| Formula | Symmetry | System | Functional | Remark | Result |
|---|---|---|---|---|---|
| radium yttrium osmium oxide Ra2YOsO6 | Fm-3m | N-for-O substitution, 1 in 18 | r2SCAN | not the ground state | ΔE_sub 3.80 eV |
| strontium calcium telluride SrCa2Te3 | P-3m1 | - | r2SCAN | - | E_form -1.96 eV/atom |